First-principles data

Crystal & Space group & Theory & Computed band-gap energy [eV] \\
\hline
LuPtC2 & P4/nmm & r2SCAN meta-GGA & 0.00 \\